Computed values

r²SCAN+rVV10 run on ZnPdF₆(12-32) (R-3) covered by Fe₃Al₂Si₃(001) (P-1) finished: interfacial work of separation = 5.13 J/m^2, minimum distance across the interface d_min = 1.67 Å, interfacial dipole shift = -3.50 eV
r²SCAN+rVV10 run on Pb(001) on ZrO2-ended BaZrO3(001) (cubic perovskite structure) (remark: this method failed a lab check: a work of adhesion's change between two substrates) finished: interfacial work of separation = 0.49 J/m^2, effective work of adhesion min(W_sep, 2γ_metal) = 0.49 J/m^2, wetting angle = 87 deg